additional Cl atom in a-Ta₇₅Si₂₅, in one cell, at the most stable site, with nearby atoms Ta 2.41, Ta 2.42, Ta 2.45, Ta 2.54, Ta 2.57, Si 2.74, Si 2.75 Å away, without zero-point energy
functional: PBEsol on rescaled r2SCAN geometries
remark: not checked against measurements; a most stable site has a host atom moved to another place, and a lower one may have been missed; a learned potential made the glass
absorption energy per atom at the most stable site relative to Cl₂ gas: 0.36 eV

β-Si3N4 in P63/m, Os on Si's site, charge +2, spin 1, about Cs symmetry, nucleus: Si with 4 N at 1.70 to 1.79 Å, 3.17 Å from the atom with the most spin
functional: HSE
remark: the ground state is unsure
integrated spin magnetization in the atom's Voronoi volume: 0.005 electrons
local s-channel spin population (PAW-sphere projection): 0.001 electrons
p-orbital spin population in the atom's PAW sphere: 0.003 electrons
integrated d spin density inside the atomic PAW sphere: 0.002 electrons

hydroxylated monoclinic HfO₂(1̄11) surface (2.3 terminal OH/nm², 2.3 bridging OH/nm²), intact adsorbed TiF4, coverage = 0.76/nm2
functional: r2SCAN on r2SCAN+rVV10 geometries
adsorbate-induced vacuum level shift relative to the adsorbate-free surface: 0.36 eV

the gas-phase oxidative addition RhH(PF3)3 + Si2H6 → RhH(SiH3)2(PF3)3
functional: transition-state theory with Eckart tunneling on PBE0-D3(BJ)//ωB97X-D3(BJ)
remark: the same calculation in ωB97M-V missed its lab check on rates; overstated, as the saddle lies below the reactants; may be far slower at low pressure
common logarithm of the high-pressure limiting rate coefficient in cm³ molecule⁻¹ s⁻¹ at 100 °C: -14.5
common logarithm of the high-pressure limiting rate coefficient in cm³ molecule⁻¹ s⁻¹ at 200 °C: -14.7
common logarithm of the high-pressure limiting rate coefficient in cm³ molecule⁻¹ s⁻¹ at 300 °C: -14.7
common logarithm of the high-pressure limiting rate coefficient in cm³ molecule⁻¹ s⁻¹ at 400 °C: -14.8

LaCl₃ (101̄0), reaction La(PEt3)* + PEt3(g) → La(PEt3)2* at a top La atom (originally bonded to 8 Cl), periodic surface cell, 1.96 nm² in area
functional: r2SCAN+rVV10
remark: not checked against measurements; a state may be metastable
ligand uptake energy (negative = exothermic): -0.35 eV

4H-SiC in P63mc, Mg on Si's site next to N on C's site, 4H polytype, charge +1, spin 1, on the hexagonal site of C and the quasi-cubic site of Si, about Cs symmetry, nucleus: Si with 4 C at 1.85 to 1.88 Å, 1.85 Å from the atom with the most spin, mean of 2 alike, the lower in isotropic coupling's size of 2 such
functional: HSE
integrated spin magnetization in the atom's Voronoi volume: 0.004 electrons
local s-channel spin population (PAW-sphere projection): -0.003 electrons
p-orbital spin population in the atom's PAW sphere: -0.004 electrons
integrated d spin density inside the atomic PAW sphere: 0.009 electrons

aluminum nitride, Na_Al, charge +1, spin 3/2, about C3v symmetry, nucleus: N with 4 Al at 1.88 to 1.90 Å, 5.12 Å from the atom with the most spin, mean of 3 alike
functional: HSE
nitrogen-14 hyperfine interaction tensor eigenvalue closest to zero: -0.09 MHz
¹⁴N principal hyperfine coupling constant (middle by magnitude): -0.10 MHz
¹⁴N hyperfine A-tensor eigenvalue with the largest absolute value: 1.00 MHz
core spin-polarisation contribution to the ¹⁴N Fermi contact term: -0.33 MHz

vapor-phase ligand metathesis of SnH₂(CH₃)₂ with AlH₃ giving SnH₃(CH₃) and AlH₂(CH₃)
functional: transition-state theory with Eckart tunneling on r2SCAN-D4//ωB97X-D3(BJ)
remark: not checked against measurements
common logarithm of the high-pressure limiting rate coefficient in cm³ molecule⁻¹ s⁻¹ at 100 °C: -16.6
common logarithm of the high-pressure limiting rate coefficient in cm³ molecule⁻¹ s⁻¹ at 200 °C: -16.0
common logarithm of the high-pressure limiting rate coefficient in cm³ molecule⁻¹ s⁻¹ at 300 °C: -15.6
common logarithm of the high-pressure limiting rate coefficient in cm³ molecule⁻¹ s⁻¹ at 400 °C: -15.2

α-cristobalite SiO2(101) with 4.9 single silanols per nm², C atom (in a molecule with no bond to the surface; bonded to 3 H and Si) of intact adsorbed SiHMe(OEt)2, coverage 0.61 per nm²
functional: HSE06 ΔSCF on r2SCAN+rVV10 geometries
remark: not checked against measurements
core-level C 1s binding-energy shift (relative to C bonded to 3 H and Si in gaseous SiHMe(OEt)2): 0.17 eV

hafnium diboride in P6/mmm, hexagonal, potassium diffusion by exchange with a vacancy, replacing hafnium, with a hafnium-site vacancy as its partner
functional: PBEsol on r2SCAN geometries
remark: not checked against measurements; may not be converged with the cell's size
solute–vacancy binding energy (positive = attractive): -0.56 eV

a free-standing (0001) film of 6 cation layers cut from wurtzite (P63mc) GaN, 2×2 cell, with 1 × (F⁻ added on the positive face and H⁺ added on the negative face) per 35 Å² cell
functional: r2SCAN+rVV10
remark: not checked against measurements; the relaxation didn't fully converge; without spin, though a triplet is lower in r2SCAN+rVV10; it may have no barrier to the lower form; only metastable
effective coordination number (ECN) in cation layer 1, counting from the positively polarised face: 3.2
effective coordination number (ECN) in cation layer 2, counting from the positively polarised face: 3.9
effective coordination number (ECN) in cation layer 3, counting from the positively polarised face: 3.9
effective coordination number (ECN) in cation layer 4, counting from the positively polarised face: 3.9
effective coordination number (ECN) in cation layer 5, counting from the positively polarised face: 3.9
effective coordination number (ECN) in cation layer 6, counting from the positively polarised face: 3.8

non-crystalline In–Ga–Zn oxide with [In]:[Ga]:[Zn] = 2:1:3, O atom (bonded to 3 In and 1 Zn; 2.82 Å from the defect) at interstitial H (charge -1; as H on metal; nearest metals In at 1.8 Å, Zn at 2.4 Å, Zn at 2.5 Å, In at 2.8 Å and Zn at 3.0 Å)
functional: LAK on r2SCAN geometries
remark: such values missed their lab check; a learned potential made the glass; usually not the lowest form at this charge
¹⁷O quadrupole coupling constant (C_Q): 1.95 MHz

reaction Ni(tmeda)Cl2* → Ni(CH3N(CH3)CH2CHN(CH3)CH3)Cl2* + H* on Al/Ni-terminated NiAl(110) precovered with 11.0 H per nm², 1.64 nm² cell, tmeda: tetramethylethylenediamine
functional: harmonic transition-state theory on RPBE//rev-vdW-DF2
remark: the surface itself rearranges; may be too fast, as any rise to the separated fragments isn't counted; may be bound too weakly, as this method favours another spin
base-10 logarithm of the forward reaction rate constant in s⁻¹ at 200 °C: -17.6
base-10 logarithm of the forward reaction rate constant in s⁻¹ at 300 °C: -12.3
base-10 logarithm of the forward reaction rate constant in s⁻¹ at 400 °C: -8.6
log₁₀ of the reaction probability per gas-surface collision at 300 °C, without blocking by the layer: -28.7

non-crystalline In–Ga–Zn oxide with [In]:[Ga]:[Zn] = 1:1:4, O atom (bonded to 2 In and 2 Zn; 2.72 Å from the defect) at an O vacancy (charge +2; the missing O was bonded to 1 In and 2 Zn; nearest metals Zn at 1.9 Å, Zn at 2.2 Å, Zn at 2.6 Å, In at 3.0 Å and In at 3.4 Å)
functional: HSE06 on r2SCAN geometries
remark: such values missed their lab check; a learned potential made the glass
¹⁷O quadrupole coupling constant (C_Q): 3.06 MHz

P6₃mc phase of ZnO with 1.39% of its zinc atoms replaced by lutetium (5.9×10²⁰ cm⁻³), periodic neutral impurities, r2SCAN lattice of the undoped host, spin-orbit coupling neglected
functional: TASK on r2SCAN geometries
remark: not checked against measurements
doping-induced shift of the lowest sublevel of the split valence band edge: -0.272 eV
Bloch spectral weight of the lowest level of the split VBM: 11 %
dopant-induced energy shift of the second-lowest-lying state split from the valence-band edge: 0.018 eV
SW of the 2nd-lowest VBM sublevel: 85 %

the gas-phase reaction AlMeCl2(OH2) → AlMeCl2 + H2O
functional: a collision-limit estimate on ωB97M(2)//PBE0-D3(BJ)
remark: not checked against measurements
log10 of the upper-bound first-order rate constant (s⁻¹) in the high-pressure limit at 200 °C: 7.0
log10 of the upper-bound first-order rate constant (s⁻¹) in the high-pressure limit at 300 °C: 8.8
log10 of the upper-bound first-order rate constant (s⁻¹) in the high-pressure limit at 400 °C: 10.0